Simulation summary

When an O atom (bonded to 2 Ga and 2 Zn; 2.38 Å from the defect) at an O vacancy holding two H (charge 0; as two H on metals; the missing O was bonded to 2 In and 2 Zn; nearest metals Zn at 1.8 Å, Zn at 2.0 Å, In at 2.2 Å, Ga at 3.4 Å and Ga at 3.5 Å) in amorphous InGaZnO4 (cooled at 270 K/ps) is calculated with LAK on r2SCAN geometries (remark: such values missed their lab check; a learned potential made the glass; includes a lasting rearrangement of the glass), the ¹⁷O NMR quadrupolar coupling parameter C_Q is 3.77 MHz.